First-principles data

At the RPBE level, the NbPt2 (001) surface in Immm, no. 71 (film thickness 8.5 Å) shows a work function of 5.04 eV.
At the WC level, the Pd (001) surface in Fm-3m, no. 225 (film thickness 15.5 Å) (remark: doubtful: it includes the strain energy of another functional's geometry) shows a surface energy of 1.90 J/m2. Experiment gives Pd (fcc, Fm-3m) a mean surface energy of 2.1 J/m².